According to r2SCAN with hybrid band edges, a-P₂Si₂O₉ deposited on GaN (remark: a learned potential made the glass; this method failed a lab check: barrier for electrons) has an electron barrier from GaN into P₂Si₂O₉ of 4.27 eV.

According to r2SCAN+rVV10 with HSE06 band edges, Ag(001) on Hf-ended SrHfO3(101) (orthorhombic perovskite structure) has an n-type Schottky barrier of 2.29 eV.

According to r2SCAN+rVV10 with HSE06 band edges, I4/mmm Pt2Si(101) on Imm2 SrSi6N8(010) (remark: this method failed a lab check: a barrier's change between two metals on one substrate) has an n-type Schottky barrier of 2.90 eV and a p-type Schottky barrier of 1.54 eV.

At the r2SCAN+rVV10 level, P-4m2 InGaAs2(001) [zincblende (100)] on I-42d MgSiAs2(001), fit 2 (remark: not checked against measurements) shows a hole barrier from InGaAs₂ into MgSiAs₂ of 0.46 eV and an electron barrier from MgSiAs₂ into InGaAs₂ of -0.75 eV.

According to DFT (r2SCAN), HfPd3 on diamond(001) has an areal energy density of the interface of 4.70 J/m².

According to r2SCAN+rVV10, P-4m2 AlGaAs2(001) [zincblende (100)] on Pnma GeSe(001) has a work of separation W_sep of 0.54 J/m², a shortest interatomic distance across the interface of 2.43 Å and an interface dipole barrier of 0.48 eV.

According to DFT (r2SCAN), a-Si₀.₈Ti₀.₂O₂ deposited on 4H-SiC (remark: a learned potential made the glass) has an insulator mass density ρ of 2.360 g/cm^3 and an ε∞ of the gate dielectric of 2.444.

At the r2SCAN with hybrid band edges level, a-Ta₀.₆Si₀.₄O₂.₃ deposited on In₂AsP (remark: a learned potential made the glass; this method failed its lab check) shows an electron barrier from In₂AsP into Ta₀.₆Si₀.₄O₂.₃ of 2.544 eV and a hole barrier from In₂AsP into Ta₀.₆Si₀.₄O₂.₃ of 3.091 eV.

At the DFT (r2SCAN) level, LaTe on AlGaN₂ (0001) shows an areal energy density of the interface of 0.74 J/m².

At the r2SCAN+rVV10 level, SrCaGe (001) (Pnma) covered by W₂C (010) (Pbcn) (remark: this method failed a lab check: work of separation) shows a work of separation W_sep of 2.15 J/m².

At the r2SCAN+rVV10 with HSE06 band edges level, P-6m2 WC(10-10) on Fm-3m SrS(100) (remark: this method failed a lab check: a barrier's change between two metals on one substrate) shows an n-type Schottky barrier of 1.82 eV and a p-type Schottky barrier of 1.60 eV.

At the r2SCAN+rVV10 level, Mg (0001) on top of Ti₅Si₃ (10−10) shows a work of separation W_sep of 1.94 J/m², a metal–substrate work of adhesion Wa (not exceeding 2σ_metal) of 1.33 J/m², a contact angle θ of 0 deg and an interfacial separation of 2.17 Å.

At the r2SCAN+rVV10 with HSE06 band edges level, Pd (111) on top of corundum-type In₂O₃ (11−20) shows an n-type Schottky barrier of 0.05 eV.

According to r2SCAN+rVV10, Immm Sr2PdO3(101) on I41/amd ZrSiO4(100) has a work of separation W_sep of 0.80 J/m², a shortest interatomic distance across the interface of 1.93 Å and an interface dipole barrier of -2.94 eV.

According to DFT (r2SCAN), TaSi₂ on O-terminated diamond (001) has an areal energy density of the interface of -1.76 J/m².

According to r2SCAN+rVV10, SrZnO₂ (101) (Pnma) covered by FeF₂ (110) (P4₂/mnm) has a work of separation W_sep of 1.19 J/m², a shortest interatomic distance across the interface of 1.91 Å and an interface dipole barrier of 1.56 eV.

According to hybrid DFT (HSE06), CuInSe₂ (101) (I-42d)/AgGaSe₂ (101) (I-42d) (remark: not checked against measurements) has a hole barrier from CuInSe₂ into AgGaSe₂ of 0.42 eV and an electron barrier from AgGaSe₂ into CuInSe₂ of -0.24 eV.

According to r2SCAN+rVV10 with HSE06 band edges, Au (111) on top of bixbyite-type In₂O₃ (110) has an n-type Schottky barrier of 0.61 eV.

At the r2SCAN+rVV10 level, AlN (10-10) (P6₃mc) covered by W₅Si₃ (100) (I4/mcm) shows a shortest interatomic distance across the interface of 1.93 Å and an interface dipole barrier of 0.60 eV.

According to hybrid DFT (HSE06), O substituting for N at the AlN/GaN(0001) heterointerface (2.85×10¹⁴ atoms/cm²) has a segregation energy E_seg from the GaN interior of 0.12 eV, a segregation energy E_seg from the AlN interior of -0.43 eV and an impurity energy difference (AlN bulk minus GaN bulk) of 0.55 eV.

At the r2SCAN+rVV10 with HSE06 band edges level, AgGaSe₂ (101) (I-42d)/MgSiAs₂ (101) (I-42d), lattice match 2 (remark: this method missed its lab check) shows a hole barrier from AgGaSe₂ into MgSiAs₂ of -0.79 eV and an electron barrier from MgSiAs₂ into AgGaSe₂ of -1.16 eV.

According to r2SCAN+rVV10, Bi (0001) on top of Pt₂Si (112) has a work of separation W_sep of 1.25 J/m², a contact angle θ of 0 deg and an interfacial separation of 2.59 Å.

According to r2SCAN+rVV10, Fm-3m NaF(100) on P4/nmm NdOCl(001) has a work of separation W_sep of 0.19 J/m², a shortest interatomic distance across the interface of 2.96 Å and an interface dipole barrier of -0.03 eV.

At the r2SCAN+rVV10 with HSE06 band edges level, ZrSi₂ (010) (Cmcm) on an AlN (11-20) (P6₃mc) substrate (remark: this method failed a lab check: a barrier's change between two metals on one substrate) shows an n-type Schottky barrier of 2.25 eV and a p-type Schottky barrier of 3.39 eV.

At the r2SCAN+rVV10 level, Ge (110) (Fd-3m) covered by InGaAs₂ (100) (P-4m2) [zincblende (110)] shows an ideal work of separation of 2.03 J/m², a shortest interatomic distance across the interface of 2.44 Å and an interface dipole potential step of -0.07 eV.

At the r2SCAN+rVV10 level, Pnma SrCaSi(100) on P42/mnm ZnF2(100) shows a work of separation W_sep of 2.16 J/m², a shortest interatomic distance across the interface of 2.17 Å and an interface dipole barrier of -2.37 eV.

According to r2SCAN+rVV10, TaN (100) (Fm-3m) covered by BaF₂ (111) (Fm-3m) (remark: an idealized interface; this method failed its lab check) has a frozen-ion inverse interfacial capacitance of -4.4 m²/F and a clamped-ion equivalent oxide thickness change ΔEOT of -1.5 Å.

At the r2SCAN+rVV10 with HSE06 band edges level, Hf (0001) (P6₃/mmc) on a GaN (111)A (F-43m) substrate (remark: this method failed a lab check: a barrier's change between two metals on one substrate) shows an n-type Schottky barrier of 1.10 eV and a p-type Schottky barrier of 1.91 eV.

According to dielectric-dependent PBE0, a-P₀.₅Sc₀.₅O₁.₂₂N₀.₅₂ deposited on 4H-SiC (remark: a learned potential made the glass) has a calculated band-gap energy of the gate insulator of 5.961 eV.

According to r2SCAN+rVV10, BN (0001) (P6₃/mmc) covered by MgB₂ (10-11) (P6/mmm) has a shortest interatomic distance across the interface of 3.18 Å and an interface dipole barrier of 0.57 eV.

According to r2SCAN+rVV10, PbZrO₃ (001) (Pbam) covered by Au (100) (Fm-3m) (remark: this method failed a lab check: work of separation) has a work of separation W_sep of 1.12 J/m².

According to DFT (r2SCAN), a-ZrO₂ with a Cd₃Ta overlayer (remark: a learned potential made the glass) has a work function of the metal surface exposed by separating the interface of 3.869 eV and a work per unit area to separate the interface without relaxation of 0.728 J/m².